## polar orthorhombic (Pca21) ZrO2 with Ba on 3.12% of the cation sites and Ta on 6.25% of the cation sites, stress-free, one quasi-random Zr29Ta2BaO64 cell, uniform polarization reversal with oxygen crossing the cation planes, through Pbcm
PBEsol results
remark: the same calculation in r2SCAN+rVV10 missed its lab check; real films switch at far lower fields
E<sub>c</sub> (intrinsic, max. path slope, forward): 14.7 MV/cm
E<sub>c</sub> (intrinsic, max. path slope, backward): 15.1 MV/cm

## polar orthorhombic HfO<sub>2</sub> (space group 29) with cation-site Ag at 6.25% and compensating O vacancies on 4.69% of the O sublattice, stress-free, one quasi-random Hf30Ag2O61 cell, uniform polarization reversal through the tetragonal structure
r2SCAN+rVV10 results
remark: this method missed its lab check; the tetragonal structure is no minimum here, so the path may pass by others; real films switch at far lower fields
E<sub>c</sub> (intrinsic, max. path slope, forward): 10.6 MV/cm
E<sub>c</sub> (intrinsic, max. path slope, backward): 6.2 MV/cm

## Hf/C co-substituted wurtzite Al<sub>0.75</sub>Sc<sub>0.25</sub>N (2.08% of cation sites Hf, 2.08% of anion sites C), stress-free, one quasi-random Al35Sc12HfCN47 cell, uniform polarization reversal through the layered hexagonal structure
LDA results
remark: the same calculation in r2SCAN+rVV10 missed its lab check; real films switch at far lower fields
E<sub>c</sub> (intrinsic, max. path slope, forward): 11.2 MV/cm
E<sub>c</sub> (intrinsic, max. path slope, backward): 11.8 MV/cm

## polar orthorhombic HfO<sub>2</sub> (space group 29) with cation-site Sc at 6.25% and compensating O vacancies on 1.56% of the O sublattice, (111) film at +3% biaxial strain, one quasi-random Hf30Sc2O63 cell, uniform polarization reversal with oxygen crossing the cation planes, through Pbcm
PBEsol results
remark: the same calculation in r2SCAN+rVV10 missed its lab check; real films switch at far lower fields
E<sub>c</sub> (intrinsic, max. path slope, forward): 19.4 MV/cm
E<sub>c</sub> (intrinsic, max. path slope, backward): 19.4 MV/cm

## Mg-doped wurtzite ZnS with Mg on 41.7% of cation sites, stress-free, one quasi-random Zn28Mg20S48 cell, uniform polarization reversal through the layered hexagonal structure
r2SCAN results
remark: the same calculation in r2SCAN+rVV10 missed its lab check; real films switch at far lower fields
E<sub>c</sub> (intrinsic, max. path slope, forward): 29.8 MV/cm
E<sub>c</sub> (intrinsic, max. path slope, backward): 29.8 MV/cm

## wurtzite AlN with Mg and Zr substituting for 25% and 25% of all cations, respectively, and occupying entire [0001] cation columns, stress-free, Al24Mg12Zr12N48 cell, uniform polarization reversal through the layered hexagonal structure
r2SCAN+rVV10 results
remark: this method missed its lab check; real films switch at far lower fields
E<sub>c</sub> (intrinsic, max. path slope, forward): 10.9 MV/cm
E<sub>c</sub> (intrinsic, max. path slope, backward): 11.0 MV/cm

## wurtzite ZnO with Ca on 8.33% of the cation sites, (0001) film at 0% biaxial strain, one quasi-random Zn44Ca4O48 cell, uniform polarization reversal through the layered hexagonal structure
PBEsol results
remark: the same calculation in r2SCAN+rVV10 missed its lab check; real films switch at far lower fields
E<sub>c</sub> (intrinsic, max. path slope, forward): 25.9 MV/cm
E<sub>c</sub> (intrinsic, max. path slope, backward): 25.8 MV/cm

## o-HfO<sub>2</sub> (Pca2₁, polar) with 1.56% of O sites vacant and uncompensated, (001) film at 0% biaxial strain, Hf32O63 cell, uniform polarization reversal with oxygen crossing the cation planes, through Pbcm
LDA results
remark: the same calculation in r2SCAN+rVV10 missed its lab check; real films switch at far lower fields
E<sub>c</sub> (intrinsic, max. path slope, forward): 18.9 MV/cm
E<sub>c</sub> (intrinsic, max. path slope, backward): 18.9 MV/cm

## polar orthorhombic ZrO<sub>2</sub> (space group 29) with cation-site Be at 3.12% and compensating O vacancies on 1.56% of the O sublattice, (001) film at -2% biaxial strain, one quasi-random Zr31BeO63 cell, uniform polarization reversal through the tetragonal structure
r2SCAN results
remark: the same calculation in r2SCAN+rVV10 missed its lab check; real films switch at far lower fields
E<sub>c</sub> (intrinsic, max. path slope, forward): 7.3 MV/cm
E<sub>c</sub> (intrinsic, max. path slope, backward): 11.6 MV/cm

## polar o-Hf<sub>0.25</sub>Zr<sub>0.75</sub>O<sub>2</sub> with 3.12% of the cations replaced by Ge, stress-free, one quasi-random Zr24Hf7GeO64 cell, uniform polarization reversal with oxygen crossing the cation planes, through Pbcm
LDA results
remark: the same calculation in r2SCAN+rVV10 missed its lab check; real films switch at far lower fields
E<sub>c</sub> (intrinsic, max. path slope, forward): 15.1 MV/cm
E<sub>c</sub> (intrinsic, max. path slope, backward): 15.2 MV/cm

## wurtzite AlN with Be on 25% of the cation sites and Si on 25% of the cation sites, stress-free, one quasi-random Al24Be12Si12N48 cell, uniform polarization reversal through the layered hexagonal structure
PBEsol results
remark: the same calculation in r2SCAN+rVV10 missed its lab check; real films switch at far lower fields
E<sub>c</sub> (intrinsic, max. path slope, forward): 36.0 MV/cm
E<sub>c</sub> (intrinsic, max. path slope, backward): 35.7 MV/cm

## polar orthorhombic Hf<sub>0.5</sub>Zr<sub>0.5</sub>O<sub>2</sub> (space group 29) with cation-site Ba at 3.12% and compensating O vacancies on 1.56% of the O sublattice, (001) film at -3% biaxial strain, one quasi-random Zr16Hf15BaO63 cell, uniform polarization reversal with the polar and spacer layers swapping roles
LDA results
remark: the same calculation in r2SCAN+rVV10 missed its lab check; real films switch at far lower fields
E<sub>c</sub> (intrinsic, max. path slope, forward): 13.2 MV/cm
E<sub>c</sub> (intrinsic, max. path slope, backward): 9.6 MV/cm

## polar orthorhombic HfO<sub>2</sub> (space group 29) with cation-site Y at 6.25% and compensating O vacancies on 1.56% of the O sublattice, (001) film at +1% biaxial strain, one quasi-random Hf30Y2O63 cell, uniform polarization reversal through the tetragonal structure
r2SCAN+rVV10 results
remark: this method missed its lab check; the tetragonal structure is no minimum here, so the path may pass by others; real films switch at far lower fields
E<sub>c</sub> (intrinsic, max. path slope, forward): 14.2 MV/cm
E<sub>c</sub> (intrinsic, max. path slope, backward): 12.7 MV/cm

## polar orthorhombic (Pca21) ZrO2 with Ga on 6.25% of the cation sites and compensating vacancies on 1.56% of the O sites, (111) film at +1% biaxial strain, one quasi-random Zr30Ga2O63 cell, uniform polarization reversal with the polar and spacer layers swapping roles
PBEsol results
remark: the same calculation in r2SCAN+rVV10 missed its lab check; real films switch at far lower fields
E<sub>c</sub> (intrinsic, max. path slope, forward): 4.9 MV/cm
E<sub>c</sub> (intrinsic, max. path slope, backward): 2.9 MV/cm

## wz-AlN:In,Gd with 16.7% In and 16.7% Gd as percentages of all cation sites, stress-free, one quasi-random Al32In8Gd8N48 cell, uniform polarization reversal through the layered hexagonal structure
r2SCAN+rVV10 results
remark: this method missed its lab check; real films switch at far lower fields
E<sub>c</sub> (intrinsic, max. path slope, forward): 29.7 MV/cm
E<sub>c</sub> (intrinsic, max. path slope, backward): 30.4 MV/cm

## polar o-HfO<sub>2</sub> co-doped on the cation sublattice with Ca (3.12%) and Mo (3.12%), stress-free, one quasi-random Hf30CaMoO64 cell, uniform polarization reversal through the tetragonal structure
r2SCAN+rVV10 results
remark: this method missed its lab check; real films switch at far lower fields
E<sub>c</sub> (intrinsic, max. path slope, forward): 15.9 MV/cm
E<sub>c</sub> (intrinsic, max. path slope, backward): 13.9 MV/cm

## wurtzite Zn0.67Mg0.33O with In on 8.33% of the cation sites and compensating vacancies on 4.17% of the cation sites, stress-free, one quasi-random Zn26Mg16In4O48 cell, uniform polarization reversal through the layered hexagonal structure
PBEsol results
remark: the same calculation in r2SCAN+rVV10 missed its lab check; real films switch at far lower fields
E<sub>c</sub> (intrinsic, max. path slope, forward): 3.7 MV/cm
E<sub>c</sub> (intrinsic, max. path slope, backward): 2.9 MV/cm

## polar orthorhombic HfO<sub>2</sub> (space group Pca2_1) with 3.12% of the cations replaced by Sc and 1.56% of the anions replaced by H, stress-free, one quasi-random Hf31ScO63H cell, uniform polarization reversal with oxygen crossing the cation planes, through Pbcm
LDA results
remark: the same calculation in r2SCAN+rVV10 missed its lab check; real films switch at far lower fields
E<sub>c</sub> (intrinsic, max. path slope, forward): 17.9 MV/cm
E<sub>c</sub> (intrinsic, max. path slope, backward): 17.9 MV/cm

## polar o-ZrO<sub>2</sub> co-doped on the cation sublattice with Ca (6.25%) and Nb (12.5%), stress-free, one quasi-random Zr26Nb4Ca2O64 cell, uniform polarization reversal with the polar and spacer layers swapping roles
PBEsol results
remark: the same calculation in r2SCAN+rVV10 missed its lab check; real films switch at far lower fields
E<sub>c</sub> (intrinsic, max. path slope, forward): 8.0 MV/cm
E<sub>c</sub> (intrinsic, max. path slope, backward): 9.0 MV/cm

## wurtzite GaN with Mg on 8.33% of the cation sites and Ti on 8.33% of the cation sites, (0001) film at 0% biaxial strain, one quasi-random Ga40Mg4Ti4N48 cell, uniform polarization reversal through the layered hexagonal structure
PBEsol results
remark: the same calculation in r2SCAN+rVV10 missed its lab check; real films switch at far lower fields
E<sub>c</sub> (intrinsic, max. path slope, forward): 34.2 MV/cm
E<sub>c</sub> (intrinsic, max. path slope, backward): 32.6 MV/cm

## polar orthorhombic HfO<sub>2</sub> (space group 29) with cation-site Gd at 12.5% and compensating O vacancies on 3.12% of the O sublattice, (111) film at 0% biaxial strain, one quasi-random Hf28Gd4O62 cell, uniform polarization reversal with the polar and spacer layers swapping roles
PBEsol results
remark: the same calculation in r2SCAN+rVV10 missed its lab check; real films switch at far lower fields
E<sub>c</sub> (intrinsic, max. path slope, forward): 9.1 MV/cm
E<sub>c</sub> (intrinsic, max. path slope, backward): 1.9 MV/cm

## wz-AlN:Zn,Hf with 16.7% Zn and 16.7% Hf as percentages of all cation sites, (0001) film at +1% biaxial strain, one quasi-random Al32Zn8Hf8N48 cell, uniform polarization reversal through the layered hexagonal structure
r2SCAN results
remark: the same calculation in r2SCAN+rVV10 missed its lab check; real films switch at far lower fields
E<sub>c</sub> (intrinsic, max. path slope, forward): 23.9 MV/cm
E<sub>c</sub> (intrinsic, max. path slope, backward): 23.5 MV/cm

## polar orthorhombic Hf<sub>0.5</sub>Zr<sub>0.5</sub>O<sub>2</sub> (space group 29) with cation-site Lu at 6.25% and compensating O vacancies on 1.56% of the O sublattice, (001) film at -2% biaxial strain, one quasi-random Hf15Zr15Lu2O63 cell, uniform polarization reversal through the tetragonal structure
PBEsol results
remark: the same calculation in r2SCAN+rVV10 missed its lab check; real films switch at far lower fields
E<sub>c</sub> (intrinsic, max. path slope, forward): 10.2 MV/cm
E<sub>c</sub> (intrinsic, max. path slope, backward): 8.5 MV/cm

## polar orthorhombic ZrO<sub>2</sub> (space group 29) with cation-site Er at 6.25% and compensating O vacancies on 1.56% of the O sublattice, (001) film at 0% biaxial strain, one quasi-random Zr30Er2O63 cell, uniform polarization reversal with oxygen crossing the cation planes, through Pbcm
r2SCAN+rVV10 results
remark: this method missed its lab check; real films switch at far lower fields
E<sub>c</sub> (intrinsic, max. path slope, forward): 15.5 MV/cm
E<sub>c</sub> (intrinsic, max. path slope, backward): 14.4 MV/cm